First-principles data

## Sn2Bi2STe4 (P-3m1, trigonal)
PBE0 results
calculated direct band gap: 1.296 eV

## CaAg4P2 (Cmmm, orthorhombic)
HSE06 results
heat of formation: -0.33 eV atom⁻¹